| Crystal | Theory | Remark | Result |
|---|---|---|---|
| a-Y2O3-ZrO2-SiO2-HfO2 (26.9 mol% ZrO2, 13.4 mol% SiO2 and 10.4 mol% HfO2, balance Y2O3) | r²SCAN+rVV10 | a learned potential made the glass | mass density ρ_m 5.30 g cm⁻³ |
| a-Se59As36Ge5 | r²SCAN+rVV10 | a learned potential made the glass | mass density ρ_m 4.37 g cm⁻³ |
| a-Se58Sb42 | r²SCAN+rVV10 | a learned potential made the glass | dens. 5.234 g cm⁻³; modulus of elasticity in tension 19.650 GPa; average number of nearest neighbors per atom 2.576; mean bond length 2.655 Å; energy of formation from the elements -0.179 eV/atom |
| amorphous As29Si22Ge19Se30 | r²SCAN+rVV10 | a learned potential made the glass | mass density ρ_m 4.24 g cm⁻³ |
| a-Te58Sb24As10Se8 | r²SCAN+rVV10 | a learned potential made the glass | mass density ρ_m 5.68 g cm⁻³ |
| a-Ge49Te32In19 | r²SCAN+rVV10 | a learned potential made the glass | mass density ρ_m 5.72 g cm⁻³ |
| Fe76B14Zr10 amorphous alloy | DFT-r2SCAN | a learned potential made the glass | mass density ρ_m 7.33 g cm⁻³ |
| a-GeO2-TiO2-Ta2O5 (40.5 mol% TiO2 and 19 mol% Ta2O5, balance GeO2) | r²SCAN+rVV10 | a learned potential made the glass | dens. 5.063 g cm⁻³; modulus of elasticity in tension 77.267 GPa; mean cationic coordination number ⟨CN⟩ 4.979; mean bond length 1.877 Å; energy of formation from the elements -2.667 eV/atom |